Computed values

Calculations on the reaction O-H* + NiCp2 → O-Ni(C5H5)* + CpH (first ligand exchange) on α-cristobalite SiO2(101) with 4.9 Q3 silanols (single Si-OH) per nm² (1.63 nm² cell) with rev-vdW-DF2//r²SCAN+rVV10 (remark: r2SCAN+rVV10 missed its lab check on barriers; its electronic state is in doubt) yield a barrier height referenced to the adsorbed state of 1.03 eV, a transition-state energy relative to the separated reactants of 0.46 eV and a reverse barrier height with respect to the products in their adsorbed state of 0.58 eV. Calculations on wurtzite Al0.67Sc0.33N with Ga on 16.7% of the cation sites ((0001) film at +1% biaxial strain, one quasi-random Al24Sc16Ga8N48 cell, single domain) with DFT-r2SCAN (remark: not checked against measurements) yield a second-order elastic constant C11 of 296 GPa, a second-order elastic constant C12 of 139 GPa, a second-order elastic constant C13 of 126 GPa, a second-order elastic constant C33 of 197 GPa and a second-order elastic constant C44 of 102 GPa. With DFT-PBEsol, we obtain for the anatase modification of TiO2 ((112) film at +2% biaxial strain, space group C2/c) (remark: not checked against measurements) a minimum Γ-point optical phonon wavenumber (24-atom cell, without LO/TO splitting) of 73 1/cm and a frequency of the hardest optical Γ mode in the 24-atom cell with no LO-TO correction of 791 1/cm. With r²SCAN+rVV10, we obtain for H-terminated Si(111) (one H per top Si atom) with 3.5 HF per nm² adsorbed (1.15 nm² cell) (remark: a rebuilt layer, which a real surface needn't reach) a ⟨q_Bader⟩ before modification, lifted surface Si bonded to 3 added F of 0.67 e and a mean Bader charge after the modification, lifted surface Si bonded to 3 F of the added atoms of 2.10 e. With rev-vdW-DF2 on r²SCAN+rVV10 geometries, we obtain for the reaction Hf-O + HCl → Hf-Cl + H-O of one molecule with one Hf-O bond in HfO2 in the amorphous state (at one 2.12 Å bond picked as typical, with the attacked Hf bonded to 7 O, and the leaving O to 4 Hf at angles of 97°, 103° and 104° to the bond) (remark: the same calculation in r2SCAN+rVV10 missed its lab check on reaction energies; a learned potential made the glass; other bonds change too; the search is unsure in glasses with a metal; the molecule falls apart with no barrier; the attacked bond doesn't fully break; includes a lasting rearrangement of the glass) an E(product) − E(empty glass) − E(free molecule) of 2.03 eV. With PBEsol + a Boltzmann size-effect model, we obtain for AuCu3-type YIn3 (averaged over orientations, single crystal with fully diffuse surfaces) (remark: not checked against measurements; its bulk resistivity comes from a calculation that missed its lab check) a ρ_film (5 nm, 295 K) of 23.3 μΩ·cm, a ρ_film (10 nm, 295 K) of 18.1 μΩ·cm, a ρ_film (20 nm, 295 K) of 15.2 μΩ·cm and a ρ_film (50 nm, 295 K) of 13.6 μΩ·cm. With r²SCAN+rVV10, we obtain for the etch step *MoO2F + *F → MoO2F2(g) (the Mo is an adatom, and takes F from the terrace) on (110) surface of molybdenum carrying 3.6 F per nm² on the terrace (1.12 nm² cell) a ZPE correction to Ea, referenced to the start of the path of 0.00 eV. With HSE06 on r²SCAN geometries, we obtain for hexagonal SiC (4H, P6₃mc) with 1.3×10²¹ Sb atoms/cm³ occupying 2.78% of the C positions (periodic array of neutral dopants, site beside 4 Si (hexagonal), at the undoped r2SCAN lattice, site symmetry 3m, no spin-orbit coupling) (remark: not checked against measurements; another form is close in energy, and other methods may prefer it; the valence band edge is ill-defined) a calculated mean energy of the second-lowest impurity band in the gap (above the valence band edge) of 0.48 eV, a calculated bottom of the second-lowest impurity band in the gap (above the valence band edge) of 0.13 eV, a calculated top of the second-lowest impurity band in the gap (above the valence band edge) of 0.69 eV, a filling of the second-lowest impurity band in the gap of 100 %, a share on Sb of the second-lowest impurity band in the gap of 34 % and a share on Sb's neighbors of the second-lowest impurity band in the gap of 13 %. With r²SCAN+rVV10, we obtain for bis(2,4-dimethylpentadienyl)ruthenium adsorbed on a full inhibitor layer of acetylacetone (enol) (bound by Hacac + NH2* → C5H7O2* + NH3; 3.4 per nm²), less one molecule per cell, on a-Si3N4 with an areal density of 4.3 per nm² for NH2 and 4.3 per nm² for NH (1.16 nm² cell) (remark: one patch of a glass that a learned potential made; the slab has a lower form) a shortest adsorbate–surface C–H distance (C of the adsorbate, H of the surface) of 2.37 angstrom, a Δz of the precursor's Ru from the undisturbed layer's top heavy atom, positive above it of 1.4 angstrom and a net charge of the adsorbed molecule by Bader charge analysis of 0.02 e. With HISS, we obtain for N on O's site in amorphous InGaZnO4 of low density (4.75 g/cm³) (at an O site originally bonded to In at 2.11 Å, In at 2.14 Å, In at 2.26 Å, Fermi level at the conduction band minimum, against ½N2 and ½O2) (remark: a learned potential made the glass; not checked against measurements, and a related check on crystals missed; a single hole may be bound too weakly; one site in one model) a defect formation energy E^f[X^q] for q = 0 of 4.58 eV. With r²SCAN+rVV10, we obtain for Au_{B} in h-BN (remark: the spin is unsure) an unpaired electron count at charge +1 of 1, an unpaired electron count at charge 0 of 2, an unpaired electron count at charge -1 of 1, an unpaired electron count at charge -2 of 0.0, a m_loc(Au), q = +1, PAW-sphere projection of 0.19 μ_B and a m_loc(Au), q = 0, PAW-sphere projection of 0.44 μ_B. Calculations on the hydrogen–gallium neutral-atom pair in isolation (lowest electronic state found, spin-unrestricted) with scalar-relativistic Hartree-Fock (remark: unlike r2SCAN's) yield a N↑ − N↓ at 0.7 Å separation of 2. With transition-state theory on r²SCAN+rVV10, we obtain for the reaction MoOF5* + H2 → MoHOF4* + HF on amorphous Al2O3 with 7.2 OH per nm², carrying the product of MoF6 → MoF5* + F* (with one of the surface's O pulled off it and onto the Mo in the product's settled form, so that the unit has no bond to the surface) (1.11 nm² cell, gas at 10 Pa) (remark: not checked against measurements; one patch of a glass that a learned potential made; the precursor's own reaction is doubtful; the slab has a lower form) an Arrhenius activation energy at 250 °C, relative to the adsorbed state of 1.60 eV, a log10(ν / s⁻¹) of the reaction out of the adsorbed state at 250 °C of 10.9, a base-10 logarithm of the unimolecular rate constant from the adsorbed state in s⁻¹ at 250 °C of -4.5, a log10(k_rev/s⁻¹) at 250 °C of 4.0, an Arrhenius desorption energy E_des of the gaseous product, T = 250 °C of 0.47 eV and a log10 of the pre-exponential of the product desorption step in s⁻¹ at 250 °C of 15.7. With ωB97M-V//r²SCAN+rVV10, we obtain for EtOH adsorbed on diamond(100)-(2×1), with one H on each dimer atom (coverage 0.99 per nm², intact) (remark: not checked against measurements) an electronic adsorption energy ΔE_ads, exothermic negative of -0.32 eV. With LC-ωPBE-D3(BJ)/SMD//B3LYP-D4, we obtain for Ge-O bond cleavage in GeH3-OH by H3PO4 in aqueous solution (3 further explicit waters, etchant at 1 mol/L, associative path) (remark: this method missed its lab check; the change with temperature is unreliable) a base-10 logarithm of the per-bond Eyring rate in s⁻¹ at 80 °C and an etchant concentration of 1 mol L⁻¹ of 3.5 and a base-10 logarithm of the per-bond Eyring rate in s⁻¹ at 160 °C and an etchant concentration of 1 mol L⁻¹ of 3.6. Calculations on H_{i} in NiSi [Pnma, orthorhombic] (under 1 bar of H2, if no compound forms) with r²SCAN+rVV10 on rescaled r²SCAN geometries (remark: not checked against measurements) yield a log10 of the hydrogen solubility (atoms per host atom) at 100 °C of -16.8, a log10 of the hydrogen solubility (atoms per host atom) at 400 °C of -11.0 and a log10 of the hydrogen solubility (atoms per host atom) at 800 °C of -8.2. With DFT-r2SCAN, we obtain for hydrogen interstitial (H_i) in amorphous In-Ga oxide with In:Ga = 1:2 (charge -1, as a hydroxyl whose O is bonded to In at 2.17 Å, In at 2.23 Å, with the next O 1.75 Å from H) (remark: a learned potential made the glass; this method's wavenumbers just missed their lab check) an ω(O-H), harmonic stretch of 3239 1/cm, a r(O–H) of 0.991 angstrom and a Bader charge of H of 0.62 e. With DFT-r2SCAN, we obtain for an O atom (bonded to 1 In and 2 Ga; 3.65 Å from the defect) at an O vacancy holding one H (charge -1; as H on metal; the missing O was bonded to 4 In; nearest metals In at 2.1 Å, In at 2.3 Å, In at 2.3 Å, In at 2.6 Å and Ga at 3.1 Å) in amorphous InGaO_x (In/Ga = 1/1) (remark: such values missed their lab check; a learned potential made the glass; it may ionize in a larger cell; metals trap two of the electrons, and in HSE06 such forms are almost never as stable as charge +1) a ¹⁷O C_Q of 3.40 MHz and an electric-field-gradient (EFG) asymmetry η of 0.59. Calculations on the product complex of the gas-phase protolysis Hf(CH3O)4 + HCl → Hf(CH3O)3Cl + CH3OH (singlet) with ωB97X-D3(BJ) yield a Hf–O distance (bond broken in the reaction) of 2.33 angstrom, a Mayer bond order (MBO) of the Hf–O bond cleaved during the reaction of 0.30, a H–Cl distance (bond broken in the reaction) of 2.65 angstrom, a Mayer bond order (MBO) of the H–Cl bond cleaved during the reaction of 0.03, a distance between the Hf and Cl atoms that become bonded in the reaction of 2.44 angstrom and a Mayer bond order (MBO) of the Hf–Cl bond created during the reaction of 0.84. Calculations on I⁺ fragment ion production via e⁻ + RuI2(CO)4 → RuI(CO)4 + I⁺ + 2e⁻ in the gas phase with ωB97M-V//ωB97X-D3(BJ) (remark: not checked against measurements; includes a large, rough spin-orbit shift) yield a thermochemical threshold Eth(0 K) of 12.49 eV. With ωB97M-V//ωB97X-D3(BJ), we obtain for NH2⁺ formation by elimination of neutral Hf(NH2) from gas-phase Hf(NH2)2⁺ (remark: not checked against measurements) an energy of dissociation at 0 K of 9.17 eV. Calculations on an O atom (bonded to 3 In; 3.47 Å from the defect) at an O vacancy holding one H (charge +1; as H on metal; the missing O was bonded to 3 In and 1 Ga; nearest metals Ga at 2.0 Å, In at 2.3 Å, In at 2.4 Å, In at 2.5 Å and In at 2.9 Å) in amorphous In-Ga-Zn-O (In:Ga:Zn = 3:1:1) with DFT-r2SCAN (remark: not checked against measurements; a learned potential made the glass; without the cell's charged background, about 0.2 eV higher per unit of positive charge; with the core hole its sign may differ) yield an O 1s BE shift (initial state only) vs. mean O BE of the defect-free film of -0.48 eV and an initial-state oxygen 1s core-electron binding energy minus that of the same atom without the defect of 0.00 eV. With optB88-vdW//rev-vdW-DF2, we obtain for the reaction Ru(MeCp)* + O* → Ru(cyclo[C(CH2)CHCHCHCH])* + OH* on Ru(0001) (remark: this method puts whole depositions too far uphill) a reaction energy for separately adsorbed reactants and products of 0.83 eV. With ωB97M-V/SMD//B3LYP-D4, we obtain for the second intermediate in the aqueous cleavage of the Si-N bond of Si(NH2)3-NHSiH3 (a cluster model of silicon nitride) by HF with H3O⁺ (3 further explicit waters, etchant at 1 mol/L, its parts already together, associative path; at this point: adduct) a Wiberg bond order (WBO) of the silicon–nitrogen bond to the leaving group of 0.69, a charge of the central Si in Knizia's intrinsic atomic orbital scheme of 1.76 e and a leaving N atom charge (IAO) of -1.19 e. With transition-state theory on r²SCAN+rVV10, we obtain for a single Ti adatom on bare AlN(10-10) (remark: this method missed its lab check on barriers; the adatom is metastable, as it's lower once it enters or rearranges the surface; assumes that the spin changes freely along the path) a hopping rate per path in the second easiest direction at 25 °C of 5e-24 s⁻¹, a hopping rate per path in the second easiest direction at 100 °C of 1.1e-16 s⁻¹, a hopping rate per path in the second easiest direction at 250 °C of 2.8e-08 s⁻¹ and a hopping rate per path in the second easiest direction at 400 °C of 0.0012 s⁻¹. With r²SCAN on HSE06 geometries, we obtain for Ga_{Hf} in ordered Hf0.5Zr0.5O2 [Pc, monoclinic] (polar orthorhombic phase, Hf and Zr in alternate (001) planes, charge 0, spin 1/2, about C1 symmetry, nucleus: Ga with 6 O at 1.98 to 2.05 Å, part of the defect, 2.03 Å from the atom with the most spin) (remark: a lower, rearranged state exists; the isotropic part lacks core polarization; in a test radical the isotropic part was over 25% off the all-electron value) an A_iso(⁶⁹Ga) of -78.3 MHz and a b(⁶⁹Ga) (axial hf term, A∥ = a + 2b) of 0.87 MHz. With RPBE//r²SCAN+rVV10, we obtain for the etch step *Ga + *NH2 + HF(g) → *Ga-F + NH3(g) (HF turning NH2 into NH3) on GaN (0001) face bearing NH3 on one in four first-layer Ga atoms and NH2 on all the others (1.05 nm² cell) (remark: not checked against measurements; a barrierless path may exist; a higher saddle may lie on the way; the polar slab has an unscreened field; the saddle covers only a later part of the step) a transition-state energy relative to the initial state of the path of 1.50 eV and a transition-state energy relative to the separated reactants of 0.99 eV. Calculations on Ru impurity at the Σ5 (310)[001] symmetric tilt grain boundary in face-centered cubic Cu (substituting for Cu 2.1 Å from the boundary plane, one solute atom per 0.81 nm²) with DFT-r2SCAN (remark: this method missed its lab check) yield an E_seg relative to a substitutional site in bulk Cu (negative if bound) of -0.06 eV. Calculations on the gas-phase dissociative electron attachment e⁻ + BH2(SMe) → BH(SMe)⁻ + H with CCSD(T)//ωB97X-D3(BJ) (remark: not checked against measurements) yield a thermochemical threshold Eth(0 K) of 3.67 eV. With DFT-PBEsol, we obtain for wurtzite GaN with 16.7% La on the cation sublattice ((0001) film at -2% biaxial strain, one quasi-random Ga40La8N48 cell) (remark: not checked against measurements) a static dielectric tensor component ε11 = ε22 at constant strain (3 ∥ c) of 13.09 and a static k value along c at fixed strain of 15.02. With transition-state theory on rev-vdW-DF2//r²SCAN+rVV10, we obtain for (cyclopentadienyl)tris(dimethylamido)hafnium adsorbed on a full inhibitor layer of ethanol (bound by EtOH → C2H5O* + ½ H2; 6.7 per nm²) on pristine W(110) (1.48 nm² cell) (remark: not checked against measurements; with estimated vibrations) a lg(k_des/s⁻¹), molecular desorption, T = 150 °C of 12.5. With rev-vdW-DF2//r²SCAN+rVV10, we obtain for the reaction SiH3Cl(g) → SiH3* + Cl* (dissociative adsorption) at two neighbouring top atoms (bare Si and bare Si) on otherwise H-terminated 4H-SiC(0001) (0.98 nm² cell) (remark: not checked against measurements; its electronic state is in doubt) an adsorption energy before reaction, E(adsorbed) − E(separated) of -0.28 eV and a product energy referenced to the separated reactants of -3.19 eV.